Computed values

PBEsol+SOC gives VO2(R) a density of states within about 0.2 eV of the Fermi level of 0.507 states/eV per atom, a largest spin moment on one atom of 1.016 μB and a largest orbital moment on one atom, in size of 0.022 μB.
OFR2 predicts that Bi1 Co1 Sb1 Y6 (P-6, No. 174) ((10-10) biaxial strain, ε = +3%) (remark: doubtful: the average over energy may be far from the value at the Fermi level itself, and can even change the other way) has a density of states within about 0.2 eV of the Fermi level of 1.276 states/eV per atom.
r2SCAN gives Ir2 Mg3 Sc3 (P-62m, No. 189) a density of states within about 0.2 eV of the Fermi level of 0.619 states/eV per atom, a shear modulus (Hill average) of 31.47 GPa, a Young's modulus (Hill average) of 84.68 GPa, an elastic constant C11 of 130.7 GPa, an elastic constant C12 of 80.95 GPa and an elastic constant C13 of 66.35 GPa.
MN12-SX gives Hf2 Nb1 Se2 Te4 (P3m1, No. 156) a density of states within about 0.2 eV of the Fermi level of 0.261 states/eV per atom.